crystal  case  functional  remark  core-level C 1s binding-energy shift (relative to C bonded to H, O and 2 C in gaseous Hf(OiPr)4) [eV]  initial-state part of the C 1s shift (relative to C bonded to H, O and 2 C in gaseous Hf(OiPr)4) [eV]  final-state (screening) part of the C 1s shift (relative to C bonded to H, O and 2 C in gaseous Hf(OiPr)4) [eV]
α-cristobalite SiO₂ (101) with silanol number α_OH = 4.9 nm⁻² (single silanols)  C atom (in C12H29HfO4; bonded to H, O and 2 C; C-O 1.46 Å, C-C 1.51 to 1.52 Å) of reacted Hf(OiPr)4 (turned into C12H29HfO4 (with H from the slab, on O)), surface coverage 0.61 nm⁻²  r²SCAN ΔSCF on r²SCAN+rVV10 geometries  not checked against measurements; other products may be lower  0.29  0.84  -0.55